Q: What does PBEsol on r2SCAN+rVV10 geometries give for an unsupported 6-cation-layer ZrO$_2$ (101) slab cleaved from the tetragonal P42/nmc phase (indexed on a 3.6 × 3.6 × 5.2 Å cell, with 2 H2O taken up on each face, doped with 2 La for Zr and 1 O vacancy per 45 Å² cell, dopants in the second cation layer) (remark: the same calculation in r2SCAN+rVV10 missed its lab check; includes a lasting rearrangement of the host)?
A: The ΔE$_{seg}$ referenced to the film's central layers (negative if exothermic) is -0.325 eV per La.

Q: What does r2SCAN+rVV10 give for a slab model of the orthorhombic Pca21 Hf$_{0.5}$Zr$_{0.5}$O$_2$ (001) surface (free-standing, 6 cation layers) (polarization along c, alternating Hf and Zr planes, 1×2 surface cell, 2 × (OH⁻ on +P, H⁺ on −P), 2 La on Hf sites and 1 O vacancy per 53 Å² cell, dopants in the surface cation layer on the −P side) (remark: this method missed its lab check; includes a rearrangement of a face with the dopants in the middle)?
A: The ΔE$_{seg}$ referenced to the film's central layers (negative if exothermic) is -0.928 eV per La.